DFT-PBEsol predicts that L12 Ni3Co has a formation energy per atom of 0.01 eV/atom.

HSE12s gives hexagonal RhCuAl2 (P63mc) a calculated band gap of 0.00 eV.

r²SCAN+D3(BJ) predicts that SrCdAsI (R-3m) (+1% biaxial strain in the (0001) plane) has a mean atomic volume of 32.7 Å3/atom.

DFT-r2SCAN gives monoclinic ordered Ta0.25Nb0.75As (C2) a calculated band gap of 0.00 eV.

DFT-PBEsol predicts that monoclinic Na2Ga2O2SSe (Pm) (-1% biaxial strain parallel to (001)) (remark: without LO-TO splitting) has a top zone-centre optical mode of 693 cm^-1.

r²SCAN+D3(BJ)-ATM predicts that triclinic AuGaTe2 (P1) has a calculated band gap of 0.48 eV.

DFT-r2SCAN predicts that Y3AlN (Pm-3m) (-1.6% biaxial strain in the (111) plane) has an ab-plane electron-phonon resistivity at 300 K of 24.09 μΩ cm, a phonon resistivity ρph parallel to c at T = 300 K of 24.49 μΩ cm, a total EPC strength λ of 0.220 and an electron mean free path λ (300 K) of 9.437 nm.

DFT (LDA) predicts that orthorhombic Cs2AuCl (Cmcm) has an elastic Debye temperature θD of 125.4 K.

DFT-HSE06 gives orthorhombic ZrVN2 (Pmma) (fixed ZrTiN2 cell) a calculated band gap of 0.00 eV.

PET-OMat-S (machine-learned potential) gives tetragonal ZrZnIn2 (P4/mmm) a mean atomic volume of 20.5 Å3/atom.

DFT-PBEsol gives La2AsSe (Pmmn) (remark: without LO-TO splitting) a top zone-centre optical mode of 181 cm^-1.

DFT-PBEsol predicts that orthorhombic Be2C3 (Pnnm) has an electron band mass of 0.35 m₀.

HSE06+BSE predicts that monoclinic CsCdInBr2Cl4 (C2) (fixed CsZnInBr2Cl4 cell) has an electron–hole binding energy of the lowest direct excitonic state of 1.270 eV, an optical gap (lowest bright exciton) of 3.613 eV and a n(589 nm) with excitonic effects of 1.910.

MACE-MPA-0 (machine-learned potential) predicts that rhombohedral BaLa2SnO6 (R3) has a C44 of 30.10 GPa, an isotropic Poisson ratio (VRH) of 0.340, a longitudinal wave velocity of the polycrystalline aggregate of 4.865 km s⁻¹, a shear sound speed (polycrystalline) of 2.397 km s⁻¹ and an elastic Debye temperature θD of 308.8 K.

DFT-HSE06 gives tetragonal tin dioxide (SnO2) (I4/m) a calculated lowest direct bandgap of 3.934 eV. As measured, SnO2 (tetragonal, P42/mnm) has a band gap of 3.6 eV.

SevenNet-0 (machine-learned potential) predicts that cubic RhAl3 (Pm-3n) has a longitudinal wave velocity of the polycrystalline aggregate of 6.043 km s⁻¹, a shear sound speed (polycrystalline) of 2.698 km s⁻¹ and an elastic Debye temperature θD of 368.3 K.